crystal & space group & system & theory & remark & electron work function [eV] & experiment \\
\hline
hcp Ag & P6$_{3}$/mmc, no. 194 & (0001) slab, d$_{slab}$ = 9.6 Å & LDA+SOC & - & 4.88 & Ag (phase not stated): work function = 4.46 eV (average over surfaces) \\
OsSbS & P2$_{1}$/c, no. 14 & (001) slab, d$_{slab}$ = 11.6 Å & r2SCAN meta-GGA & - & 4.67 & - \\
PtSn4-type IrSn$_{4}$ & - & (110) slab, d$_{slab}$ = 11.3 Å & WC & - & 4.18 & - \\
HfWO$_{4}$ & Cmmm, no. 65 & (010) slab, d$_{slab}$ = 3.5 Å & r2SCAN meta-GGA & - & 4.80 & - \\
CoPtGe$_{2}$ & Pmn2$_{1}$, no. 31 & (100) slab, d$_{slab}$ = 5.4 Å & DFT (PBE) & - & 4.65 & - \\
TaWSi$_{4}$ & Cmmm, no. 65 & (010) slab, d$_{slab}$ = 11.9 Å & DFT (PBEsol) & - & 4.35 & - \\
Ti$_{2}$VC$_{2}$N & I4mm, no. 107 & (110) slab, d$_{slab}$ = 6.3 Å & DFT (PBEsol) & - & 3.67 & - \\
HfSe2 & P63/mmc & sheet, 4 layers & DFT-LDA & - & 5.98 & HfSe2 (phase not stated): work function = 5.5 eV (6-monolayer MBE film on AlN) \\
hexagonal close-packed Lu & - & (0001) slab, d$_{slab}$ = 8.0 Å & r²SCAN+SOC & - & 3.37 & Lu (hcp, P63/mmc): work function = 3.3 eV \\
PdNb2O3S3 & Cm & sheet, 1 layer & r2SCAN meta-GGA & doubtful & 5.47 & - \\
WGeSi & Cmcm & (100) surface, 4.6 Å film & DFT-LDA & - & 4.76 & - \\
SrCa & P4/mmm & (110) surface, 8.6 Å film & DFT (PBE) & - & 2.53 & - \\
fluorite-type Al$_{2}$Cu & - & (110) slab, d$_{slab}$ = 6.1 Å & DFT (PBEsol) & - & 4.54 & - \\
Bi-I & - & (10$\bar{1}$1) slab, d$_{slab}$ = 15.1 Å & DFT (PBE) & - & 4.23 & Bi (α-As type, R-3m): work function = 4.3 eV \\
C11b WSi$_{2}$ & - & (001) slab, d$_{slab}$ = 7.8 Å & DFT (PBE) & - & 4.51 & WSi2 (I4/mmm): work function = 4.62 eV \\
MoRuSi & F$\bar{4}$3m, no. 216 & (110) slab, d$_{slab}$ = 4.1 Å & DFT (PBEsol) & - & 4.49 & - \\